Simulation summary

a free-standing (110) film of 6 cation layers cut from rutile (P42/mnm) TiO2 (2×1 cell, bare, doped with 1 Ta for Ti and 1 N for O per 38 Å² cell, dopants in the outermost cation layer) was studied in LDA on r2SCAN+rVV10 geometries (remark: the same calculation in r2SCAN+rVV10 missed its lab check), where its segregation energy relative to the film centre, negative if favourable equals -0.423 eV per Ta.

Within rev-vdW-DF2, the band of the O-H stretch of OH bonded to Si (one mode per cell) at the reacting site after the step Hf-O-H* + TiCl4 → Hf-O-TiCl3* + HCl (earlier: HfCl4 binds at O-H and loses Cl as HCl, then H2O replaces the grafted group's Cl with OH, releasing HCl (three times)) on low-cristobalite SiO2(101) (single-silanol coverage: 4.9 nm⁻²) (computational cell 1.6 nm² in area) (remark: not checked against measurements; the product may have lower forms) is found to have an integrated IR absorption intensity per cell, polarised along the surface normal of 2.6 km/mol.

Within rev-vdW-DF2, the band of the antisymmetric C-H stretch of CH3 bonded to Ge (2 modes per cell) at the reacting site before the step CH3* + H* → CH4(g) (at two bonded surface atoms (Ge-CH3 and Ge-H)) on otherwise H-terminated Si(110) (computational cell 1.3 nm² in area) is found to have an intensity-weighted band center in the harmonic approximation of 3044 cm-1.

Within r2SCAN ΔSCF, F on O's site next to a vacancy of Zr in ZrSiO4 in I41/amd (charge -3, atom: O with 1 Si at 1.59 Å and 1 Zr at 2.06 Å, 2.2 Å from the defect) (remark: such values missed their lab check) is found to have an O 1s core-electron binding energy shift (ΔCEBE) relative to the pristine lattice of -2.01 eV, an initial-state contribution to the O 1s core-level shift relative to the perfect crystal of -2.04 eV and a final-state relaxation contribution to the O 1s BE shift from the perfect-lattice value of 0.03 eV.

I trapped at a vacancy of Al in IrAl in Pm-3m (I next to 8 Ir and 6 Al) was studied in DFT (r2SCAN) (remark: the real crystal is probably full of vacancies, unlike this ideal one), where its shortest iodine-iridium distance equals 2.72 Å, its shortest iodine-aluminum distance equals 3.01 Å and its off-centre distance of iodine from the closest ideal aluminum site (vacated) equals 0.00 Å.

Within r2SCAN + T-matrix and Boltzmann transport, C substituting for Zn in ZnSe (charge-neutral) (remark: this method missed its lab check) is found to have a κ_lat(300 K) at a defect concentration of 1×10¹⁷ cm⁻³ of 18.2 W/m-K, a phonon heat conductivity for 1 × 10¹⁸ defects per cubic centimetre at 300 K of 17.9 W/m-K, a lattice thermal conductivity at 300 K for a defect concentration of 1 × 10¹⁹ cm⁻³ of 16.2 W/m-K, a phonon thermal conductivity at 300 K and a defect density of 1 × 10²⁰ cm⁻³ of 10.1 W/m-K and a κ_ph (T = 300 K, n_def = 1 × 10²¹ cm⁻³) of 3.89 W/m-K.

Within r2SCAN+rVV10, the reaction Se-Se + H2S → Se-SH + H-Se of one molecule with one Se-Se bond in a-GeSe2 (at one 2.36 Å bond picked as typical, with the attacked Se bonded to 1 Se and 1 Ge, and the leaving Se to 1 Ge and 1 Se at an angle of 98° to the bond) (remark: this method missed its lab check on reaction energies; a learned potential made the glass) is found to have a free energy change of the reaction at 25 °C with every gaseous species at 1 bar of 0.83 eV, a free energy change of the reaction at 400 °C with every gaseous species at 1 bar of 1.38 eV and a free energy change of the reaction at 900 °C with every gaseous species at 1 bar of 2.06 eV.

An O atom (bonded to 3 In; 2.85 Å from the defect) at an O vacancy holding one H (charge +1; as H on metal; the missing O was bonded to 4 In; nearest metals In at 1.9 Å, In at 2.2 Å, In at 2.2 Å, In at 2.7 Å and In at 3.4 Å) in amorphous In2O3 was studied in DFT (r2SCAN) (remark: not checked against measurements; a learned potential made the glass; without the cell's charged background, about 0.2 eV higher per unit of positive charge; with the core hole its sign may differ), where its initial-state chemical shift of the O 1s binding energy from its mean in the defect-free film equals -0.26 eV and its change in the atom's initial-state O 1s binding energy on introducing the defect equals 0.17 eV.

the gas-phase ligand exchange Ti(CH3)3F + Al(CH3)3 → Ti(CH3)4 + Al(CH3)2F was studied in collision-limit rate theory on PW6B95-D3(BJ)//ωB97X-D3(BJ) (remark: not checked against measurements; no saddle was found, and the real rate may be far lower), where its log10 k_∞ at 100 °C (upper limit, k_∞ in cm³ molecule⁻¹ s⁻¹) equals -13.7, its log10 k_∞ at 200 °C (upper limit, k_∞ in cm³ molecule⁻¹ s⁻¹) equals -12.7, its log10 k_∞ at 300 °C (upper limit, k_∞ in cm³ molecule⁻¹ s⁻¹) equals -12.1 and its log10 k_∞ at 400 °C (upper limit, k_∞ in cm³ molecule⁻¹ s⁻¹) equals -11.6.

The ligand transfer F* + Hhfac → hfac* + HF, which hands hfac to a top Si atom (originally bonded to 3 N and 1 F) on β-Si3N4(0001) with 6.0 F and 6.0 NH per nm² (1.50 nm² cell) was studied in HSE06-D3(BJ)//r2SCAN+rVV10 (remark: r2SCAN+rVV10 missed its lab check on barriers), where its E_a from the adsorbed state equals 2.27 eV, its ΔE_TS (relative to the separated reactants) equals 1.75 eV, its E_TS − E_products(ads) equals 1.30 eV and its largest cumulative energy rise from any state to a later one on the reaction and desorption pathway equals 2.27 eV.

the SrO-terminated (001) surface of tetragonal SrTiO3, bare before adsorbing 0.8 HF per nm² (periodic surface cell, 1.21 nm² in area) was studied in rev-vdW-DF2//r2SCAN+rVV10, where its vacuum level offset between the modified and unmodified surfaces (modified minus unmodified), referenced to the bulk-like region of the slab equals 0.51 eV.

An In atom (bonded to 5 O; 3.37 Å from the defect) at an O vacancy holding two H (charge 0; as two H on metals; the missing O was bonded to 4 Zn; nearest metals Zn at 1.7 Å, Zn at 2.0 Å, Zn at 2.5 Å, Zn at 3.1 Å and Zn at 3.4 Å) in a-In-Zn-O (cation ratio In:Zn = 1:3) was studied in DFT (r2SCAN) (remark: such values missed their lab check, which had only other elements; a learned potential made the glass; includes a lasting rearrangement of the glass), where its ¹¹⁵In quadrupolar coupling constant C_Q equals -239 MHz and its asymmetry parameter η of the electric field gradient tensor equals 0.26.

a shorted capacitor of tetragonal (P4mm) PbTiO3 (001) between Cr(001) electrodes (16 cation planes thick, ending in TiO2 below and PbO above, bcc Cr strained to fit the film, abrupt single-domain model) was studied in RPBE on r2SCAN+rVV10 geometries (remark: not checked against measurements; carriers spilled into the film in r2SCAN+rVV10, so barriers and fields reflect a pinned band edge, not the interface; sensitive to the k-mesh; such voltages were far off in lab checks, mostly with the wrong sign), where its V_bi at D = 0 (top electron barrier minus bottom) equals -0.17 V.

an added Ge atom in a-SiBCN (8% H) (q = +4, ensemble mean over amorphous models, lowest-energy site in each) was studied in DFT (r2SCAN) (remark: the glass is a bond-switching model; the guest binds to a flaw of the glass in some cells; charge or spin leaves the guest in some cells), where its atoms-in-molecules (AIM) charge on Ge equals 1.33 e and its total spin magnetic moment equals 0.0 Bohr magnetons.

Within r2SCAN on r2SCAN+rVV10 geometries, a C atom (in C3H7O; bonded to H, O and 2 C) of reacted Ti(OiPr)4 (split into C9H21O3Ti (on Mo and O) and C3H7O (on Mo)) on Mo(110) with half a monolayer of O adsorbed at three-fold hollows in a (2×1) pattern (surface coverage 0.55 nm⁻²) (remark: other products may be lower) is found to have a Q_Bader of C (ground state) of 0.42 e, a net Bader charge of the core-ionized carbon atom, core-hole charge included of -0.65 e and a core-hole-induced increase in the adsorbate's Bader electron count (overestimates CT) of 0.46.

Co(tmeda)Cl2* + SiCl3* → Co(tmeda)Cl* + SiCl4* on CoSi2(111) (Si-terminated) (tmeda: tetramethylethylenediamine) was studied in harmonic transition-state theory on r2SCAN+rVV10//rev-vdW-DF2 (remark: the same calculation in rev-vdW-DF2 missed its lab check on barriers; close to its periodic image, so may depend on the cell's size; further bonds break past the saddle), where its log10 of the forward rate coefficient in s⁻¹ per surface site at 200 °C, for unit coverages of the reactants equals 2.8, its log10 of the forward rate coefficient in s⁻¹ per surface site at 300 °C, for unit coverages of the reactants equals 4.6 and its log10 of the forward rate coefficient in s⁻¹ per surface site at 400 °C, for unit coverages of the reactants equals 5.9.